DFT results

Compound	Space group	Case	Method	Density of states within about 0.2 eV of the Fermi level [states/eV per atom]
Ti$_{4}$NiBi$_{2}$	I4/mcm	(1 0 0) slab, slab thickness = 10.5 Å	GGA-PBEsol	1.176